InAlS3 (space group R-3c, No. 167) by DFT-LDA -> energy of formation -0.91 eV/atom
Pb2ZrHfO6 (space group Pmm2, No. 25), ε_biax = -2% in the (001) plane by r2SCAN meta-GGA -> calculated smallest direct gap 3.148 eV
SrCaVO4 (space group I4mm), +4.5% shear strain between [001] and [110] by DFT (PBE) -> density of states within about 0.2 eV of the Fermi level 0.318 states/eV per atom, spin polarisation near the Fermi level 82.89 %, largest spin moment on one atom 0.620 μB, energy relative to the unstrained cell 5.577 meV/atom, shear stress 3.139 GPa
As2AlB3N6 (space group P3m1), at 2 GPa by PBE+D3(BJ) -> change in volume -4.615 %